Computed values

Compound	Space group	Theory	Volume [Å3/atom]
HgSiO3	R32	PBE+D3	11.0
Li2Nb4O11	C2/m	r2SCAN+D3(BJ)	13.1